crystal & case & method & remark & result \\
\hline
indium gallium oxide (amorphous, 2 In per 1 Ga) & O atom (bonded to 3 In; 1.84 Å from the defect) at interstitial H (charge +1; as a hydroxyl; nearest metals In at 2.5 Å, In at 2.6 Å, In at 2.7 Å, In at 2.7 Å and Ga at 3.2 Å) & LAK on r2SCAN geometries & such values missed their lab check; a learned potential made the glass & NQCC C_Q for ¹⁷O 3.99 MHz \\
SiH2I2 on EtCp-covered Ni/Si-terminated NiSi(111) (1.9 EtCp per nm²) & 1.54 nm² cell & rev-vdW-DF2 & - & nearest surface Ni distance from adsorbate Si 2.34 Å; shortest bond from adsorbate Si to surface Si 2.51 Å; nearest surface Ni distance from adsorbate H 1.53 Å; maximum I–Si bond distance in the adsorbate 2.61 Å; maximum Si–H bond distance in the adsorbate 1.80 Å \\
elementary step SiCl4* → SiCl3* + Cl* on Si-terminated MoSi2(112) (tetragonal phase) at an initial Cl* coverage of 8.1 nm⁻² & 1.24 nm² cell & rev-vdW-DF2 & this method missed its lab check on clean surfaces' barriers; the layer has a lower arrangement that the search missed; the saddle has no imaginary mode on a rigid slab; the surface itself rearranges; the layer rearranges into a higher form than its reference, and a lower one may exist; may include a further rebuilding of the surface; the saddle is mainly another motion than the bond's breaking & saddle-point energy with respect to the gaseous reactant 2.12 eV; change in transition-state energy from the clean surface, with both energies relative to the gas 1.71 eV \\
initially clean TiN(100) with 22.4 H atoms added per nm² & recoil ejection of NH3 from the surface, kick along the outward normal to the group NH3 as a whole, which has 1 N-Ti bond to the surface and whose N lies 0.64 Å below the highest atom, 0.71 nm² cell at 0 K, one trajectory after a recoil of 1.163 eV & r2SCAN molecular dynamics & may be off, as the trajectory didn't conserve energy well & strongest force attracting the NH3 species back towards the surface 0.93 eV/Å; outward normal displacement Δz of NH3 at the force maximum 0.36 Å; ejection angle from the surface normal as the NH3 clears the surface 13 °; in-plane COM kinetic energy of the outgoing NH3 as it escapes the surface 0.01 eV; internal kinetic energy E_kin,int of NH3 on clearing the surface 0.07 eV; lattice kinetic energy as the departing NH3 clears the slab 0.06 eV \\
indium zinc oxide (amorphous, 2 In per 1 Zn) & In atom (with a share of the trapped electrons; neighbours O at 2.11, 2.21, 2.27 and 2.52 Å; nearest metal In at 2.86 Å; 1.65 Å from the defect) at an O vacancy (charge 0; the missing O was bonded to 3 In and 1 Zn; nearest metals In at 1.6 Å, Zn at 1.8 Å, In at 2.0 Å, In at 2.9 Å and In at 3.7 Å) & r²SCAN & not checked against measurements; a learned potential made the glass; includes a lasting rearrangement of the glass; with the core hole its sign may differ & initial-state contribution to the In 1s binding energy shift from the average over In atoms in the defect-free film 0.72 eV; initial-state ΔBE(In 1s) vs. the same atom without the defect 0.52 eV \\
surface step CH3CH* → CH3* + CH* on silicon/titanium-terminated C54-TiSi2(131), cell axes a < b < c & - & harmonic transition-state theory on RPBE//rev-vdW-DF2 & - & 200 °C forward rate constant, log10(k/s⁻¹) 0.2; 300 °C forward rate constant, log10(k/s⁻¹) 2.5; 400 °C forward rate constant, log10(k/s⁻¹) 4.2; log10(k_rev/s⁻¹) at 300 °C, per site at unit coverages 3.2 \\
isolated Co_ad on Cu(111) with a 1/4 ML C adlayer & - & r2SCAN+rVV10 & this method missed its lab check on metal adatoms; the adatom is metastable, as it's lower once it enters or rearranges the surface; functionals disagree on its spin; the added element's arrangement is assumed & E_ads (vs. isolated atom, negative = bound) -5.896 eV \\
GaF3(01-12) at its fivefold site & reaction Ga* + 3 F* + 2 PEt3(g) → Ga vacancy + GaF3(PEt3)2(g) at a top Ga atom (originally bonded to 5 F), 2.01 nm² cell & r2SCAN+rVV10 & not checked against measurements & overall reaction energy per atom removed 1.93 eV \\
OH/NH-terminated β-Si3N4(0001) (6.0 OH/nm², 6.0 NH/nm²) & etch step (*N)SiF3 + HF(g) + H2O(g) → *NH + H2O(g) + SiF4(g) (HF breaking the last Si-N back bond, with H2O as the proton's relay; once the site has reacted with 2 HF), 1.50 nm² cell & r2SCAN+rVV10 & the reference surface relaxed to a lower form; the surface is metastable, as it has a lower form & post-reaction outward dipole of the simulation cell minus that of the pre-reaction surface (any gas-phase product excluded) 0.26 e Å \\
bare GaN(10-10) & ordered monolayer of the carboxylic acid C13H26O2 (R-COOH → RCOO* + H*, R = dodecyl, H* on a surface anion), 4.06 molecules per nm², 2 per cell & rev-vdW-DF2 & this kind of calculation missed its lab check & monolayer height, measured from the uncoated surface's highest atom to the molecules' highest atom with H omitted 13.5 Å \\
bond cleavage in CH3OH* yielding CH2OH* and H* on the (111) facet of Ir after preadsorption of 1.9 C5H4Et per nm² & 1.61 nm² cell & harmonic transition-state theory on RPBE//rev-vdW-DF2 & - & log10(k_rev/s⁻¹) at 300 °C, per site at unit coverages 2.9 \\
the reaction CH3* → CH2* + H* on Al-terminated Al3Ta(110) precovered with 8.6 CH3 per nm² & 1.4 nm² cell & rev-vdW-DF2 & the layer has a lower arrangement that the search missed; the layer rearranges into a higher form than its reference, and a lower one may exist; a lower path, on which other bonds change too, may exist; the barrier may be too low, as DFT didn't follow the whole path & C–H distance in the transition state, breaking bond 1.76 Å; absolute value of the transition-state imaginary frequency, frozen slab 642 cm⁻¹; E_ZPE(TS) − E_ZPE(IS) -0.14 eV \\